{"compound": "Mo3Nb4Ru2", "space_group": "P-3m1", "system": "(10-10) facet, 7.7 Å thick layer", "method": "DFT-PBEsol", "remark": "doubtful", "density of electronic states g(E) within roughly 0.2 eV on either side of the Fermi level [states/eV per atom]": 0.924}
{"compound": "V2AlC", "system": "(11-20) film, about 7 Å thick (on the ordered crystal's own axes), with In for the outermost Al", "method": "DFT-r2SCAN", "density of electronic states g(E) within roughly 0.2 eV on either side of the Fermi level [states/eV per atom]": 0.655}
{"compound": "BBa2Ge2Ir2", "space_group": "C2/m", "system": "(0 1 0) facet, 6.4 Å thick layer", "method": "r2SCAN+SOC", "density of electronic states g(E) within roughly 0.2 eV on either side of the Fermi level [states/eV per atom]": 0.371}
{"compound": "RhSn4", "space_group": "I41/acd", "system": "(1 1 0) facet, 4.4 Å thick layer", "method": "HSE03", "density of electronic states g(E) within roughly 0.2 eV on either side of the Fermi level [states/eV per atom]": 0.372}